First-principles data

| formula | symmetry | method | remark | magnetic moment [μB/atom] |
|---|---|---|---|---|
| tetragonal MgSnSb$_{2}$ | P$\bar{4}$m2, no. 115 | r²SCAN+rVV10 | - | 0.00 |
| LuYMgSnO6 | P21 | r2SCAN | - | 0.00 |
| tetragonal CaY$_{5}$Co$_{6}$C$_{6}$ | P$\bar{4}$m2, no. 115 | r2SCAN | - | 0.00 |
| MgRu2Te5 | Imm2 | r²SCAN+rVV10 | - | 0.00 |
| orthorhombic CaCuMgVSe$_{4}$ | Cmc2$_{1}$, no. 36 | r2SCAN | - | 0.25 |
| tetragonal Pb$_{5}$O$_{4}$ | P4/nmm, no. 129 | r²SCAN+rVV10 | - | 0.00 |
| monoclinic NaYMgWO$_{6}$ | P2$_{1}$, no. 4 | r2SCAN | - | 0.00 |
| monoclinic Cu$_{2}$ZrO$_{5}$ | Cc, no. 9 | r2SCAN | - | 0.00 |
| MgZrO3 | R-3 | r2SCAN | - | 0.00 |
| BiMnO2F | Cm | r²SCAN+rVV10 | - | 0.00 |
| cubic Zn$_{11}$P$_{6}$S$_{2}$ | I$\bar{4}$3m, no. 217 | r²SCAN+rVV10 | - | 0.00 |
| monoclinic BiSc$_{2}$F$_{3}$ | C2/m, no. 12 | r²SCAN+rVV10 | - | 0.00 |
| monoclinic Cu$_{4}$TaO$_{4}$ | P2$_{1}$/c, no. 14 | r2SCAN | - | 0.00 |
| orthorhombic Ba$_{2}$CuZrN$_{3}$ | Cmcm, no. 63 | r2SCAN | the magnetic order is undecided | 0.02 |
| Ca2Fe3IrSi4 | P1 | r2SCAN | - | 0.00 |
| orthorhombic La$_{2}$VTe$_{4}$ | Pnma, no. 62 | r²SCAN+rVV10 | - | 0.00 |
| orthorhombic Sr$_{3}$IrO$_{5}$ | Immm, no. 71 | r2SCAN | - | 0.00 |
| tetragonal FeBeSi | P4/nmm, no. 129 | r2SCAN | - | 0.00 |
| monoclinic HgThMoSe$_{6}$ | P2$_{1}$, no. 4 | r²SCAN+rVV10 | - | 0.00 |
| monoclinic LaWO$_{5}$ | P2$_{1}$/c, no. 14 | r²SCAN+rVV10 | - | 0.00 |
| monoclinic BiSe$_{2}$ | C2/m, no. 12 | r²SCAN+rVV10 | - | 0.00 |
| cubic Ni$_{6}$CrO$_{8}$ | Fm$\bar{3}$m, no. 225 | r²SCAN+U | the magnetic order is undecided | 0.13 |
| NbNi2As3 | P-3m1 | r²SCAN+rVV10 | - | 0.00 |
| Co2Au2O5 | P-3m1 | r²SCAN+U | the magnetic order is undecided | 0.33 |
| cubic Lu$_{2}$Pd$_{3}$S$_{6}$ | Im$\bar{3}$m, no. 229 | rev-vdW-DF2 | - | 0.00 |
| rhombohedral Ba$_{5}$C$_{2}$F$_{2}$ | R$\bar{3}$m, no. 166 | r2SCAN | - | 0.00 |
| trigonal CrSeI | P3m1, no. 156 | r²SCAN+rVV10 | the magnetic order is undecided | 1.00 |
| orthorhombic BaCaNi$_{3}$Ge$_{2}$ | Pmma, no. 51 | r2SCAN | - | 0.00 |
| BaTi3Ga5 | P4/mmm | r2SCAN | the magnetic order is undecided | 0.17 |
| Ga2CrTe4 | P-3m1 | r²SCAN+rVV10 | the magnetic order is undecided | 0.53 |
| monoclinic ScHf(CN$_{2}$)$_{2}$N | Cc, no. 9 | r²SCAN+rVV10 | - | 0.00 |
| Pd5Te4 | P3 | r²SCAN+rVV10 | - | 0.00 |